DFT results

WC gives Hf2InGa (space group P4/mmm, tetragonal) a V/N of 19.4 Å3/atom.